First-principles data

VNiIr (Cm) by r2SCAN -> C46 8.2 GPa
FeUSe₃ (Cmcm) by r2SCAN -> C11 152 GPa, C12 48.9 GPa, C13 60.5 GPa, C22 84.6 GPa, C23 56.3 GPa, C33 147 GPa
C₅H₇N₉ (Pc) by r2SCAN+rVV10 -> C44 5.7 GPa, C55 20.6 GPa, C66 4.1 GPa, C15 13.9 GPa, C25 11.5 GPa, C35 11.1 GPa
Gd₂Ir₃Al₉ (Cmcm) by r2SCAN -> C11 276 GPa, C12 102 GPa, C13 61.7 GPa, C22 268 GPa, C23 76.0 GPa, C33 234 GPa